First-principles data

We ran r2SCAN+rVV10 on the reaction O-[C3H9Si]* + RuCp2 → O-Ru(C5H5)* + [C3H9Si]C5H5 (RuCp2 = bis(cyclopentadienyl)ruthenium) at a full inhibitor layer of (dimethylamino)trimethylsilane (bound by SiMe3(NMe2) + H* → SiC3H9* + C2H7N; 2.8 per nm²), less one molecule per cell, on amorphous SiO<sub>2</sub> with 4.1×10¹⁴ OH/cm² (slab cell with a surface area of 1.45 nm²) (remark: not checked against measurements; a higher saddle may lie on the way; an unconfirmed saddle; one patch of a glass that a learned potential made; the slab has a lower form) and found that its transition-state energy (relative to the separated reactants) is 3.25 eV and its activation barrier (from the adsorbed state) is 3.95 eV.